First-principles data

Crystal  Symmetry  Case  Method  Result
Ge2 Te5  C2/m, No. 12  [100]–[010] shear strain: +5.4%  HSE  computed lowest direct band-gap energy E_dir 0.758 eV; E_strained − E_unstrained 3.549 meV atom⁻¹; shear stress 0.697 GPa
Ge1 Si5  C222, No. 21  +3% (001) biaxial strain  HSE  computed lowest direct band-gap energy E_dir 0.803 eV; directional harmonic mean hole mass ⟨1/m_h*⟩⁻¹ 0.201 m_e; E_strained − E_unstrained 19.30 meV atom⁻¹; direction-averaged in-plane stress σ_ip (positive for tension) 4.924 GPa
Mg4 P3 Rb1  R-3m, No. 166  -  B3PW91  computed lowest direct band-gap energy E_dir 2.541 eV
Al2 Ru1 Ti1  F-43m, No. 216  +2.25% (111) biaxial strain  GW (G₀W₀@HSE06)  computed lowest direct band-gap energy E_dir 0.554 eV